Calculations on Ge substituting for Si (site 1 of 2) in Y2Si2O7 (space group P21/m) (1 in 8) with DFT-LDA yield a calculated largest gap near E$_F$ of 4.809 eV and a calculated electronic gap between occupied and empty levels of 4.809 eV.
Calculations on In$_2$SnTeO$_8$ (space group Cmmm, #65) with HSE yield a CBM effective mass of 0.24 m₀.
With GW (G₀W₀@r²SCAN), we obtain for MgNiO$_3$ (space group R$\bar{3}$, #148) a calculated electronic band gap of 2.85 eV.
Calculations on Ag substituting for Pd in Sc4Ru3Pd (space group P4/mmm) (1 in 4) with r²SCAN yield a lattice parameter a of 4.546 Å, a unit cell dimension c of 6.450 Å, an average nearest-neighbor distance at the 8-coordinate dopant site of 2.847 Å and a volumetric strain based on volume per atom of 0.651 %.
With PBE0, we obtain for Pb substituting for Ag in AgFeS2 (space group I-42d) (1 in 16) a highest spin magnetic moment among all atomic sites of 3.738 μ_B.
With HSE, we obtain for a substitutional Se impurity at the Te site (site 3 of 5) in MgHg$_3$ZnTe$_5$ (space group Cm, #8) (1 in 15) (remark: doubtful: it includes the strain energy of another functional's geometry) a ΔE$_{sub}$ of -0.03 eV.
With GGA-PBEsol, we obtain for the (010) face of HfMnO$_4$ (space group P2/c, #13) (5.1 Å film) (remark: not the ground state) a magnetic moment of 0.50 μB/atom.
With HSE, we obtain for the (110) face of NiTaO$_4$ (space group I4$_1$md, #109) (11.6 Å film) a highest spin magnetic moment among all atomic sites of 1.042 μ_B.
Calculations on SrPdP (space group P$\bar{6}$m2, #187) with r²SCAN (remark: doubtful) yield a DOS near E$_F$ (about ±0.4 eV) of 0.414 states/eV per atom.
With SevenNet-l3i5 (machine-learned potential), we obtain for a neutral Pt vacancy in TiWCoPt (space group Pmmm) (32-atom cell, from the pure elements) (remark: doubtful: it relaxed to a cell whose proportions differ from the given one's by over 8%) a formation energy E$_f$ of 3.19 eV.
With r²SCAN, we obtain for the (11$\bar{2}$0) face of KClF$_2$ (space group R$\bar{3}$m, #166) (6.5 Å film) a calculated electronic band gap of 3.59 eV.
With HISS, we obtain for Zn$_2$GaNO$_2$ (space group Cmc2$_1$, #36) a calculated electronic band gap of 3.45 eV.
Calculations on a substitutional P impurity at the Te site in Cu$_2$CdSnTe$_4$ (space group I$\bar{4}$2m, #121) (1 in 16) with PET-OMat-S+D3(BJ) (machine-learned potential) yield a ΔE$_{sub}$ of 0.40 eV.
With r²SCAN, we obtain for the (10-10) surface of V2CrB6 (space group P6/mmm) (17.8 Å film) (remark: doubtful: it includes the strain energy of another functional's geometry) a surface energy of 3.18 J m⁻².
Calculations on a substitutional Mo impurity at the Al site in NbRu$_2$Al (space group Fm$\bar{3}$m, #225) (1 in 8) with GGA-PBEsol yield a DOS near E$_F$ (about ±0.4 eV) of 0.328 states/eV per atom.
Calculations on Al$_5$Ga$_3$Ge$_4$O$_{20}$ (space group P1, #1) with r²SCAN yield a volume of 11.7 A^3/atom.